Computed values

When La$_{2}$O$_{7}$W (P2$_{1}$/c) is calculated with r²SCAN+rVV10, the formation energy is -2.91 eV per atom.